{"formula": "Ni2Ba3O5", "sg": "Immm", "xc": "HSE06", "net spin moment [μ_B/atom]": 0.00}
{"formula": "InCuO", "sg": "Cmme", "case": "at 7.5 GPa", "xc": "PBEsol", "length of lattice vector a [Å]": 6.030, "unit-cell edge length b [Å]": 8.841, "c [Å]": 3.202, "ρ [g/cm³]": 7.563, "mean nearest-neighbour distance [Å]": 1.985, "min. O–1NN distance [Å]": 1.840}
{"formula": "Pt9FeMo2", "sg": "P4/mmm", "xc": "PET-OMat-S (machine-learned potential)", "elastic stiffness coefficient c44 [GPa]": 116.4, "Hill-averaged Poisson ratio": 0.327, "polycrystalline longitudinal sound velocity [km/s]": 4.374, "polycrystalline transverse sound velocity [km/s]": 2.220, "Θ_D (elastic) [K]": 298.1}
{"formula": "IrLaH6", "sg": "R-3m", "case": "same cell size and shape as LaCrH6", "xc": "r2SCAN", "B_0 [GPa]": 69}
{"formula": "In6CuCoPd8", "sg": "I4/mmm", "xc": "SevenNet-l3i5 (machine-learned potential)", "elastic stiffness coefficient c11 [GPa]": 170.7, "elastic stiffness coefficient c12 [GPa]": 88.41, "elastic stiffness coefficient c13 [GPa]": 127.0, "elastic stiffness coefficient c33 [GPa]": 147.4, "elastic stiffness coefficient c44 [GPa]": 34.01}
{"formula": "Co2VTa", "sg": "P21/m", "xc": "r2SCAN", "min. Ta–1NN distance [Å]": 2.492, "largest Ta–ligand distance in the first coordination shell [Å]": 3.246}
{"formula": "GaTa3C2", "sg": "P63/mmc", "xc": "r2SCAN", "length of lattice vector a [Å]": 3.097, "c [Å]": 19.00, "ρ [g/cm³]": 13.39, "mean nearest-neighbour distance [Å]": 2.299}
{"formula": "CuNi4Pt3", "sg": "I4/mmm", "case": "under 10 GPa", "xc": "PBEsol+DMFT", "theoretical bandgap energy [eV]": 0.00}
{"formula": "Al2CrV3C2", "sg": "P3m1", "xc": "PBEsol", "length of lattice vector a [Å]": 2.873, "c [Å]": 12.91, "ρ [g/cm³]": 5.089, "mean nearest-neighbour distance [Å]": 2.158}
{"formula": "Nb3WFe2", "sg": "P4/mmm", "case": "spins alternating (110) planes", "xc": "LDA", "average DOS within approximately ±0.4 eV of the Fermi level [states/eV per atom]": 1.081, "highest spin moment of any atom [μB]": 0.655}
{"formula": "ScHg2RbTe4", "sg": "I222", "xc": "PBEsol", "polycrystalline transverse sound velocity [km/s]": 1.000, "Θ_D (elastic) [K]": 100.0}
{"formula": "Au3Si", "sg": "Pm-3m", "xc": "r2SCAN", "theoretical bandgap energy [eV]": 0.00}